Simulation summary

- tetragonal BaFe2As2 (Ba122) (space group I4/mmm): r2SCAN shear modulus 36 GPa, Young's modulus of elasticity 90 GPa